r2SCAN gives V_C near the interface of 4H-SiC with SiO2 on both polar c-plane faces (C-terminated (000-1) 4H-SiC/SiO2 interface 2, site 0.6 Å from it on the 4H-SiC side, bonded to 4 Si) (remark: one site in one model; the defect moves or rebonds away from this site; the same calculation in HSE06 missed its lab check) an E(+2/+1) − EV in terms of the 4H-SiC valence band edge of 0.94 eV and an E(+1/0) − EV in terms of the 4H-SiC valence band edge of 1.59 eV.